MFM capacitor at V = 0 (film: Pca21 Hf0.5Zr0.5O2 (111), both electrodes: Ru (0001)), 6 cation planes thick, ordered alloy, hcp Ru strained to fit the film, abrupt single-domain model, polarization counted from cubic fluorite, with 1 O removed for each outermost cation at its top interface | PBEsol on r2SCAN+rVV10 geometries (remark: not checked against measurements; such voltages were far off in lab checks, mostly with the wrong sign) | built-in potential at zero displacement field (top minus bottom electron barrier) -0.29 V
MFM capacitor at V = 0 (film: Pca21 Hf0.5Zr0.5O2 (001), both electrodes: W (110)), 8 cation planes thick, ordered alloy, bcc W strained to fit the film, abrupt single-domain model, polarization counted from cubic fluorite, with Ti in place of all the outermost cations at its top interface | r2SCAN+rVV10 (remark: not checked against measurements; such voltages were far off in lab checks, mostly with the wrong sign) | built-in potential at zero displacement field (top minus bottom electron barrier) 0.06 V
MFM capacitor at V = 0 (film: Pca21 Hf0.5Zr0.5O2 (001), both electrodes: Mo (110)), 8 cation planes thick, ordered alloy, bcc Mo strained to fit the film, abrupt single-domain model, polarization counted from cubic fluorite, with Al in place of all the outermost cations and 1/2 O removed for each outermost cation at its top interface | LDA on r2SCAN+rVV10 geometries (remark: not checked against measurements; such voltages were far off in lab checks, mostly with the wrong sign) | built-in potential at zero displacement field (top minus bottom electron barrier) 0.39 V
a shorted capacitor of wurtzite Al0.67Sc0.33N (0001) between Pt(111) electrodes, 8 cation planes thick, ordered alloy with zigzag chains of the rarer cation, fcc Pt strained to fit the film, abrupt single-domain model, with 1/3 H added for each outermost cation at its top interface | PBEsol on r2SCAN+rVV10 geometries (remark: not checked against measurements; such voltages were far off in lab checks, mostly with the wrong sign) | built-in potential at zero displacement field (top minus bottom electron barrier) 0.05 V
T-phase (P4mm) PbTiO3 (001) layer between two grounded Pt (001) contacts, 16 cation planes thick, ending in TiO2 below and PbO above, fcc Pt strained to fit the film, abrupt single-domain model | PBEsol on r2SCAN+rVV10 geometries (remark: not checked against measurements; a band edge is near the Fermi level in r2SCAN+rVV10, so carriers may spill into the film; such voltages were far off in lab checks, mostly with the wrong sign) | built-in potential at zero displacement field (top minus bottom electron barrier) 0.57 V